Computed values

[optB86b-vdW on r²SCAN geometries] titanium disilicide (TiSi2) (Fddd), Be interstitial (remark: not checked against measurements): dissolution energy of Be, referenced to bulk Be = 0.89 eV
[HSE06 on r²SCAN geometries] an extra Ir atom in amorphous TiSi2O6, charge +3, Fermi level at mid-gap, mean over cells' lowest sites (remark: not checked against measurements; a learned potential made the glass; the glass settled further in some cells): E_sol vs. isolated Ir atom = -2.31 eV
[RPBE on rescaled r²SCAN geometries] RuTi (Pm-3m), one O atom captured by the Ti monovacancy, O next to 1 Ru and 4 Ti, one Ru atom moved from its own site to a site of Ti, including the vacancy's formation, O taken from O2 gas, removed Ti referred to the pure element (remark: not checked against measurements): solution energy without ZPE correction = 1.16 eV, solution energy E_sol with r²SCAN ZPE = 1.20 eV
[optB86b-vdW on r²SCAN geometries] Mo3Al (Pm-3n), Sc-for-Al substitution, rich limits set by the pure elements or spontaneous vacancies, ignoring other compounds (remark: not checked against measurements): solution energy of Sc under Mo-rich conditions, relative to bulk Sc = 0.69 eV, solution energy of Sc under Al-rich conditions, relative to bulk Sc = 1.60 eV